Computed values

r²SCAN+rVV10 run on Bi2NiO4 [P2_1/c] finished: magnetic moment per atom = 0.00 μB per atom
r2SCAN run on HfTiRu4Ge2 [R-3m] finished: magnetic moment per atom = 0.00 μB per atom
r²SCAN+U run on NiSn2F6 [Pa-3] finished: magnetic moment per atom = 0.00 μB per atom
r²SCAN+rVV10 run on KW3Te3 [R-3] finished: magnetic moment per atom = 0.00 μB per atom
r2SCAN run on Co2Ir3 [C2/m] finished: magnetic moment per atom = 0.76 μB per atom
r2SCAN run on La8PdGe5 [I-4] finished: magnetic moment per atom = 0.00 μB per atom
r2SCAN run on LiNiN [Pmc2_1] finished: magnetic moment per atom = 0.00 μB per atom
r2SCAN run on Ni2W4O11Te2 [I4/mmm] (remark: the magnetic order is undecided) finished: magnetic moment per atom = 0.06 μB per atom
vdW-DF-cx run on ScIn2Se4 [R-3m] finished: magnetic moment per atom = 0.00 μB per atom
r2SCAN run on AgAl2F7 [Imma] finished: magnetic moment per atom = 0.00 μB per atom
r²SCAN+rVV10 run on GdAgHg6Cd4Te4Se8 [P1] (remark: the magnetic order is undecided) finished: magnetic moment per atom = 0.29 μB per atom
r2SCAN run on CoFeV5N7 [P3m1] (remark: the magnetic order is undecided) finished: magnetic moment per atom = 0.22 μB per atom
r2SCAN run on AgAl4 [R-3m] finished: magnetic moment per atom = 0.00 μB per atom
r²SCAN+D4 run on Bi2SeS2 [C2/m] finished: magnetic moment per atom = 0.00 μB per atom
HSE06 run on NaLa2TaO6 [P21/c] finished: magnetic moment per atom = 0.00 μB per atom
r²SCAN+rVV10 run on Rb2Si4O9 [P31m] finished: magnetic moment per atom = 0.00 μB per atom
r²SCAN+rVV10 run on NaSr3GaAs2Te2 [P21/c] finished: magnetic moment per atom = 0.00 μB per atom
r2SCAN run on Co7Ga [Fm-3m] finished: magnetic moment per atom = 1.49 μB per atom
r²SCAN+rVV10 run on Li6Rh4Pd4Pt4Ge3Si3 [C2/m] finished: magnetic moment per atom = 0.00 μB per atom
r²SCAN+rVV10 run on Al14Sb17 [R3m] finished: magnetic moment per atom = 0.00 μB per atom
r2SCAN run on Rh2HfSn [I4/mmm] finished: magnetic moment per atom = 0.00 μB per atom
r2SCAN run on Co2SeS3 [Pm] finished: magnetic moment per atom = 0.33 μB per atom
r²SCAN+rVV10 run on Ce2O2S [P-3m1] (remark: the magnetic order is undecided) finished: magnetic moment per atom = 0.00 μB per atom
r2SCAN run on Hf8Al2Bi2N5 [P-3m1] finished: magnetic moment per atom = 0.00 μB per atom
r²SCAN+U run on Nd2MgNiO6 [P2_1/c] (remark: 4f moments left out) finished: magnetic moment per atom = 0.00 μB per atom
r2SCAN run on V3FePt2 [P4/mmm] finished: magnetic moment per atom = 0.00 μB per atom
r2SCAN run on Rb4Sc14Se14S7 [C2/m] finished: magnetic moment per atom = 0.00 μB per atom
r2SCAN run on SbB4As3O16 [I-4] finished: magnetic moment per atom = 0.00 μB per atom
r2SCAN run on cadmium metastannate [R3c] finished: magnetic moment per atom = 0.00 μB per atom
r2SCAN run on Y16CuSi11 [P-4] (remark: the magnetic order is undecided) finished: magnetic moment per atom = 0.07 μB per atom
r2SCAN run on CaPbSiO5 [C2/c] finished: magnetic moment per atom = 0.00 μB per atom
r2SCAN run on La2NiGa2 [Cmcm] finished: magnetic moment per atom = 0.00 μB per atom